Computed values

* Al₃Ru₄P (No. 47): r2SCAN ε″ (interband, 3 eV) 17, ε″ (interband, 5 eV) 7.4
* La₄CTe (No. 15): r2SCAN Vzz at the C nucleus -0.43 ×10²¹ V/m², EFG asymmetry parameter η at the C site 0.56, Vzz at the Te nucleus -0.99 ×10²¹ V/m², EFG asymmetry parameter η at the Te site 0.52